Simulation summary

KSrNpO4 (space group I4mm, no. 107) by r2SCAN+U => quadrupole coupling size (Sr) 46.9 MHz, highest NQR line (Sr) 7.81 MHz